bismuth sulfide (Bi2S3), isolated sheet, bilayer, parallel stacking, S above subsurface S by PBE+D3 → ionisation energy 6.19 eV
Sb2SeTe2, sheet, two layers, parallel, Se over a deeper Te by PBE+D3 (remark: doubtful) → ionisation energy 4.24 eV